Simulation summary

[r²SCAN + transition-state theory with a kT/h prefactor] silicon dangling bond with two O back-bonds and one Si back-bond near the SiO₂/Si(001) interface (model no. 2), 0.9 Å into the amorphous SiO2 from interface 1, total charge 0, reaction: Si-H → H in one of that atom's back bonds (remark: one path at one site in one model; the bonds that change differ from those named; the same calculation in HSE06 missed its lab check): log10 of the zero-point-corrected forward rate per second (at 125 °C) = -17.2, log10 of the zero-point-corrected forward rate per second (at 400 °C) = -4.6, log10 of the zero-point-corrected reverse rate per second (at 125 °C) = -1.2, log10 of the zero-point-corrected reverse rate per second (at 400 °C) = 4.8
[scalar-relativistic r²SCAN] pair of neutral Ne and Pd atoms in vacuum, lowest-energy electronic state found: energy of the next electron configuration found above the lowest (2.4 Å apart) = 0.80 eV, energy of the next electron configuration found above the lowest (2.6 Å apart) = 0.78 eV